Calculated properties

formula; symmetry; case; functional; remark; result
RuPdP; F-43m; Pt substituting for Pd, 1 in 8; MS0; -; density of electronic states g(E) within roughly 0.4 eV on either side of the Fermi level 0.408 states/eV per atom
trigonal In3N2P; P3m1; -; DFT-HSE06; -; density of electronic states g(E) within roughly 0.4 eV on either side of the Fermi level 0.051 states/eV per atom
orthorhombic Al3As4Ga3P2; Pmm2; substitutional Ge impurity at the Ga site (next to 3 As and 1 P), 1 in every 6 substituted; PET-OMat-S (machine-learned potential); -; substitution energy 1.1 eV
triclinic As3Ga4In2P3; P1; -; r2SCANh; -; "calculated largest gap near E_F 1.132 eV; calculated energy of the lowest unoccupied state relative to the highest occupied state 1.132 eV"
trigonal ordered In0.125Ga0.875Se0.75S0.25; P3m1; substitutional Zn impurity at the In site, 1 in every 4 substituted; rVV10; doubtful: the moment doesn't fit the electron count, so bands are partly filled on this k-mesh; "cell spin magnetic moment 0.695 μB; maximum spin magnetic moment on a single atom 0.046 μB"
monoclinic BeSeTe3Zn3; Cm; (010) face, slab thickness = 8.3 Å; DFT-r2SCAN; -; calculated minimum direct band gap 2.529 eV
tetragonal Al2Ni3Zn; P4/mmm; (110) face, slab thickness = 4.1 Å; DFT-r2SCAN; -; vacuum work function 4.7 eV
tetragonal CoIrTi4; P4/mmm; -; SOGGA; -; calculated E_g 0.0 eV
orthorhombic CoCu5Y6; Immm; (001) face, slab thickness = 21.6 Å; DFT-r2SCAN; -; vacuum work function 3.2 eV
tetragonal Co2PdPt; P4/nmm; (100) face, slab thickness = 8.0 Å; DFT-HSE06; -; calculated E_g 0.0 eV
Rh5CoAl4; P4/mmm; -; DFT-r2SCAN; -; bulk modulus 210 GPa
monoclinic GaGeSnY2; P2_1/m; substitutional Li impurity at the Ga site, 1 in every 6 substituted; DFT-HSE06; -; substitution energy 0.8 eV
Sc3MoN4; P2/c; (110) surface, 7.9 Å film; DFT-r2SCAN; -; VBM depth below vacuum 2.7 eV
monoclinic CaLi4P2; C2/m; -; CAM-B3LYP; -; calculated E_g 4.5 eV
hexagonal WSeS (tungsten sulfide selenide); P-6m2; neutral W vacancy (next to 6 Se), simulation box of 24 atoms; r2SCAN+rVV10; -; "average displacement of first-nearest-neighbor atoms away from the defect site -0.022 Å; largest displacement magnitude among host-lattice atoms 0.089 Å"
triclinic B2CuO6Sn; P-1; -; DD-RSH-CAM; -; "calculated energy of the lowest unoccupied state relative to the highest occupied state 6.248 eV; maximum spin magnetic moment on a single atom 0.905 μB"
hexagonal Be2Hf; P6/mmm; (11-20) face, slab thickness = 11.3 Å; DFT-PBEsol; -; density of electronic states g(E) within roughly 0.2 eV on either side of the Fermi level 0.893 states/eV per atom
tetragonal BaIrRhSn2; I-4m2; (100) face, slab thickness = 8.9 Å; DFT-PBEsol; -; density of electronic states g(E) within roughly 0.2 eV on either side of the Fermi level 0.476 states/eV per atom
Cl3FrTl; -; film, in (110) orientation,, ≈8 Å thick, Cl → I substitution at the outermost Cl sites; DFT-PBEsol; -; calculated E_g 0.6 eV
Ba3ZrRu2O9; P63/mmc; Sb substituting for Ru, 1 in 4; SOGGA; -; density of electronic states g(E) within roughly 0.4 eV on either side of the Fermi level 0.417 states/eV per atom
Rb2HfF6; P-3m1; (11-20) surface, 6.1 Å film; DFT (LDA); doubtful: it includes the strain energy of another functional's geometry; E_surf 0.4 J/m2
Pd7Cu4In; P-1; (001) surface, 6.6 Å film; DFT-PBEsol; doubtful; density of electronic states g(E) within roughly 0.2 eV on either side of the Fermi level 0.783 states/eV per atom
triclinic AlMn3Te6; P1; substitutional Sb impurity at the Te site (next to 5 Mn), 1 in every 18 substituted; DFT-PBEsol; -; "density of electronic states g(E) within roughly 0.4 eV on either side of the Fermi level 0.572 states/eV per atom; spin polarization near the Fermi level -12.45 %; cell spin magnetic moment 28.31 μB; maximum spin magnetic moment on a single atom 3.475 μB"
triclinic AgF6Ti; P-1; neutral O interstitial defect, simulation box of 32 atoms; WC; -; "cell spin magnetic moment 3.945 μB; maximum spin magnetic moment on a single atom 0.567 μB"